First-principles data

Formula & Space group & System & Theory & Result \\
\hline
Ga3AlP4 & P-43m & Pd on Al's site, an ordered alloy & r²SCAN & distance from the Pd atom to its nearest neighbour, P (charge +2) 2.34 Å; displacement of the Pd atom from the lattice site (charge +2) 0.08 Å; distance from the Pd atom to its nearest neighbour, P (charge -2) 2.34 Å; displacement of the Pd atom from the lattice site (charge -2) 0.02 Å; distance from the Pd atom to its nearest neighbour, P (charge -3) 2.32 Å; displacement of the Pd atom from the lattice site (charge -3) 0.02 Å \\
zinc-blende GaP & F-43m & Pd on Ga's site & r²SCAN & distance from the Pd atom to its nearest neighbour, P (charge 0) 2.33 Å; displacement of the Pd atom from the lattice site (charge 0) 0.11 Å; distance from the Pd atom to its nearest neighbour, P (charge -2) 2.33 Å; displacement of the Pd atom from the lattice site (charge -2) 0.04 Å; distance from the Pd atom to its nearest neighbour, P (charge -3) 2.29 Å; displacement of the Pd atom from the lattice site (charge -3) 0.02 Å \\